Within r2SCAN, Hf3BSe3 (#11) is found to have a states at the Fermi level per eV per atom of its element (Hf 5d) of 0.38, a states at the Fermi level per eV per atom of its element (B 2p) of 0.064 and a states at the Fermi level per eV per atom of its element (Se 4p) of 0.084.
Within r2SCAN, Sc10Ga3Te3 (P-62m) is found to have a plasma frequency of 1.63 eV, a rms Fermi velocity of 1.92 ×10⁵ m/s, a resistivity times mean free path of 40.0 ×10⁻¹⁶ Ω m², a lowest plasma frequency of 1.49 eV, a highest plasma frequency of 1.87 eV and a resistivity times mean free path along best axis of 34.3 ×10⁻¹⁶ Ω m².
Within r2SCAN, CdSr2O2Br2 (#12) is found to have an energy above hull of 0.0 meV/atom, a cohesive energy of 4.15 eV/atom and a density of 4.89 g/cm³.
LaNi4Cu (P-6m2) was studied in r2SCAN, where its permittivity at 633 nm (ε1) equals -7.9 and its permittivity at 633 nm (ε2) equals 24.
TiLiRbSe3 (#15) was studied in r2SCAN, where its r2SCAN gap without the coupling equals 0.97 eV.
Sr2CmOsO6 (P21/c) was studied in r2SCAN, where its volume equals 14.3 Å³/atom.
CoSc3 (#62) was studied in r2SCAN, where its electrons per atom (filled shells, Sc 3d) equals 1.9, its band centre from the Fermi level (filled shells, Sc 3d) equals -1.36 eV, its electrons per atom (filled shells, Co 3d) equals 8.0 and its band centre from the Fermi level (filled shells, Co 3d) equals -1.73 eV.
AlZn2MgCa (#119) was studied in r2SCAN, where its interband ε2 (3 eV) equals 11 and its interband ε2 (5 eV) equals 3.8.